DFT results

We ran DFT (r2SCAN) on rhombohedral GaIn3TeSe3(0001) surface (R3m) and found that its surface energy is 0.03 J/m².

We ran DFT (r2SCAN) on monoclinic Sc5O6 (C2/m) and found that its shear modulus G is 106 GPa and its elastic modulus is 262 GPa.